crystal, space group, case, method, remark, result
BaSrIrBiO₆, P1, -, r²SCAN, -, atomic volume 14.8 A^3/atom
Sn₄OF₆(001) surface, P2₁2₁2₁, thickness t = 8.0 Å, HSE06, -, surface energy σ 0.10 J m⁻²
ScZrInGa, P4mm, -, GGA-PBEsol, without LO-TO splitting, top zone-centre optical mode 229 cm-1
LaNi₂SnP(100) surface, P4/nmm, thickness t = 10.6 Å, r²SCAN, -, mean NN distance 2.493 Å; z_max − z_min of the slab's atomic positions 8.993 Å; minimum nearest-neighbour distance 2.180 Å
Rh₂NiAl₃, P4/mmm, -, r²SCAN, -, atomic volume 12.7 A^3/atom
In₆Ga₂P₃As₅, P1, "neutral Ga vacancy (next to 1 As and 3 P), 32-site supercell, all Δμ = 0 relative to the elemental phases", r2SCAN+D4, -, ΔEf 4.28 eV
Ba2IrPdIn4, Amm2, "(110) surface, 9.8 Å film", GGA-PBEsol, -, density of electronic states g(E) within roughly 0.2 eV on either side of the Fermi level 0.594 states/eV per atom
cadmium(II) iodide, R3̄m, "2D sheet, 2L", rVV10, -, directionally averaged hole effective mass (harmonic mean) 0.635 m_0
Sr₄Hf₃ZrO₁₂, P1̄, "Ba-on-Sr substitution (site 2 of 2), 1 out of 8", HSE06, -, calculated largest energy gap near the Fermi level 5.552 eV; calculated E_LUMO − E_HOMO 5.552 eV
LaPdSb2, P4/nmm, "(100) surface, 6.7 Å film", HSEsol, -, E_vac − EF 4.03 eV
Mg2Pd9In, P4/mmm, "neutral Mg-on-Pd antisite (site 3 of 4), 24-atom cell, from the pure elements", r²SCAN, -, ΔEf -0.88 eV
MgCd3Sn2O8, Imm2, "In substituting for Sn, 1 in 4", LDA, doubtful: it includes the strain energy of another functional's geometry, substitution energy 1.54 eV
Sc2Te3, P21/m, "(010) surface, 8.1 Å film", HSE06, -, calculated band-gap energy 1.79 eV
Sc2TiO5, Cmc21, "Hf substituting for Sc (site 1 of 2), 1 in 12", LDA+U, -, net spin magnetic moment per cell 1 μB; maximum spin magnetic moment on a single atom 0.705 μB
Ba4Sn3O10, I4/mmm, "Ga substituting for Sn (site 1 of 2), 1 in 6", GGA-PBEsol, "doubtful: the moment doesn't fit the electron count, so bands are partly filled on this k-mesh", net spin magnetic moment per cell 0.875 μB; maximum spin magnetic moment on a single atom 0.115 μB
Ag₅Al₄, I4/mmm, -, vdW-DF3-opt1, -, calculated band-gap energy 0.00 eV
TiMoS₂Se₂, Pm, -, HSE06, -, density of electronic states g(E) within roughly 0.4 eV on either side of the Fermi level 0.108 states/eV per atom
ScNi₂Sb(112̄0) surface, P6₃/mmc, thickness t = 10.5 Å, GGA-PBEsol, -, surface energy σ 1.58 J m⁻²
HfRh₆Al₅(010) surface, Cmmm, thickness t = 12.6 Å, HSE06, -, density of electronic states g(E) within roughly 0.2 eV on either side of the Fermi level 0.328 states/eV per atom
Pd4Cu5, Immm, "neutral Cu-on-Pd antisite, 27-atom cell", r²SCAN, -, density of electronic states g(E) within roughly 0.4 eV on either side of the Fermi level 0.446 states/eV per atom
CoPdSi₄, R3̄m, "neutral Pd vacancy, 24-site supercell, all Δμ = 0 relative to the elemental phases", GGA-PBEsol, -, ΔEf 2.57 eV
ScAu₈Ag₂, -, "(100) slab, roughly 14 angstroms thick, using the ordered phase's crystallographic axes, outermost silver atoms replaced by lithium", GGA-PBEsol, -, E_vac − EF 3.65 eV
Pt2Te, P63/mmc, "(0001) surface, 17.4 Å film", HISS, -, E_vac − EF 5.01 eV
ZnGeH₆, R3̄, "Sb-on-Zn substitution, 1 out of 4", r²SCAN, -, a-axis lattice constant 5.000 Å; lattice constant c 12.25 Å; ⟨d⟩ from the doped site to its 6 NNs 1.874 Å; change in average atomic volume 9.704 %